amorphous Si2N2O with surface concentrations [NH2] = 1.7 nm⁻², [OH] = 3.4 nm⁻² and [NH] = 3.4 nm⁻², etch step (*O)Si(OH)3 + H2O(g) + H2O(g) → *OH + H2O(g) + Si(OH)4(g) (H2O breaking the last Si-O back bond, with a second H2O as the proton's relay; once the site has reacted with 2 H2O), reaction site: Si, initial bonds to O: 1.62, 1.63, 1.63 and 1.68 Å, bond broken: 1.68 Å, cell area: 1.18 nm² by r2SCAN+rVV10 (remark: one patch of a glass that a learned potential made; one site of one small amorphous model; the surface is metastable, as it has a lower form) -> zero-point correction ΔE_ZPE to the adsorption energy of the co-adsorbed reactant pair 0.20 eV
α-cristobalite SiO2(101) with a single-silanol density of 4.9 nm⁻², reaction O-H* + BCl3 + NMe3 → O-BCl2* + NMe3·HCl (first ligand exchange), calculated in a cell of 1.63 square nanometers by r2SCAN+rVV10 -> zero-point correction to the co-adsorption energy of both molecules before reaction 0.17 eV